{"formula": "intermediate in the aqueous cleavage of the Ga-O bond of Ga(OH)2(H2O)-OGa(OH)2(H2O) (a cluster model of Ga2O3) by acetic acid", "case": "3 further explicit waters, etchant at 1 mol/L, a path on which the metal first binds the new group; at this point: with the bond whole and a new group other than water on the metal", "xc": "B3LYP-D4/C-PCM", "length of the Ga–O bond to the leaving group [angstrom]": 1.910}
{"formula": "second transition state in the aqueous cleavage of the Ga-O bond of Ga(OH)2(H2O)-OIn(OH)2(H2O) (a cluster model of an oxide of In, Ga, Zn or Sn, such as IGZO or ITO) by HF2⁻", "case": "3 further explicit waters, etchant at 1 mol/L, a path on which the metal first binds the new group; at this point: Ga-F forms", "xc": "B3LYP-D4/C-PCM", "length of the Ga–O bond to the leaving group [angstrom]": 1.902, "imaginary frequency magnitude [cm^-1]": 93, "Ga···F distance for the bond being formed [angstrom]": 2.649, "∠(forming bond, bond to LG) [degrees]": 80}
{"formula": "transition state in the aqueous cleavage of the Ga-O bond of Ga(OH)2(H2O)-OZn(OH)(H2O)2 (a cluster model of an oxide of In, Ga, Zn or Sn, such as IGZO or ITO) by OH⁻", "case": "3 further explicit waters, etchant at 1 mol/L, hydrolysis; at this point: Ga-O breaks", "xc": "B3LYP-D4/C-PCM", "length of the Ga–O bond to the leaving group [angstrom]": 2.677, "imaginary frequency magnitude [cm^-1]": 102}
{"formula": "third transition state in the aqueous cleavage of the Ga-O bond of Ga(OH)2(H2O)-OGa(OH)2(H2O) (a cluster model of Ga2O3) by HF2⁻ with NH4⁺", "case": "3 further explicit waters, etchant at 1 mol/L, its parts already together, a path on which the metal first binds the new group; at this point: Ga-O breaks", "xc": "B3LYP-D4/C-PCM", "length of the Ga–O bond to the leaving group [angstrom]": 2.832, "imaginary frequency magnitude [cm^-1]": 140}
{"formula": "third transition state in the aqueous cleavage of the Ga-O bond of Ga(OH)2(H2O)-OGa(OH)2(H2O) (a cluster model of Ga2O3) by two HF", "case": "3 further explicit waters, etchant at 1 mol/L, its parts already together, a path on which the metal first binds the new group; at this point: Ga-O breaks", "xc": "B3LYP-D4/C-PCM", "length of the Ga–O bond to the leaving group [angstrom]": 2.767, "imaginary frequency magnitude [cm^-1]": 103}
{"formula": "second transition state in the aqueous cleavage of the Ga-O bond of Ga(OH)2(H2O)-OSn(OH)3 (a cluster model of an oxide of In, Ga, Zn or Sn, such as IGZO or ITO) by HF", "case": "3 further explicit waters, etchant at 1 mol/L, a path on which the metal first binds the new group; at this point: Ga-O breaks", "xc": "B3LYP-D4/C-PCM", "length of the Ga–O bond to the leaving group [angstrom]": 2.747, "imaginary frequency magnitude [cm^-1]": 70}
{"formula": "first transition state in the aqueous cleavage of the Ga-O bond of Ga(OH)2(H2O)-OIn(OH)2(H2O) (a cluster model of an oxide of In, Ga, Zn or Sn, such as IGZO or ITO) by HF with H3O⁺", "case": "3 further explicit waters, etchant at 1 mol/L, its parts already together, a path on which the metal first binds the new group; at this point: Ga-F forms", "xc": "B3LYP-D4/C-PCM", "length of the Ga–O bond to the leaving group [angstrom]": 1.889, "imaginary frequency magnitude [cm^-1]": 115, "Ga···F distance for the bond being formed [angstrom]": 2.592, "∠(forming bond, bond to LG) [degrees]": 66}
{"formula": "gaseous Ga(dmae)", "case": "dmae: 2-dimethylaminoethoxo", "xc": "PBE0-D3(BJ)", "d(Ga-O), centre to ligand [angstrom]": 1.858, "d(Ga-N), centre to ligand [angstrom]": 2.426, "q(Ga) of the central atom, IAO [e]": 0.32, "QTAIM charge on the central Ga [e]": 0.65}
{"formula": "the first transition state in the aqueous cleavage of the Ga-O bond of Ga(OH)F(H2O)-OGa(OH)2(H2O) (a cluster model of Ga2O3) by HF2⁻", "case": "3 further explicit waters, etchant at 1 mol/L, a path on which the metal first binds the new group; at this point: Ga-F forms", "xc": "B3LYP-D4/C-PCM", "length of the Ga–O bond to the leaving group [angstrom]": 1.894, "imaginary frequency magnitude [cm^-1]": 126, "Ga···F distance for the bond being formed [angstrom]": 2.593, "∠(forming bond, bond to LG) [degrees]": 63}
{"formula": "gaseous Ga(O)Me⁺", "case": "doublet, cation of: methyloxogallium", "xc": "ωB97X-D3(BJ)", "internuclear separation R(Ga–O) [angstrom]": 1.762, "internuclear separation R(Ga–C) [angstrom]": 1.904, "C–Ga–O angle [degrees]": 180}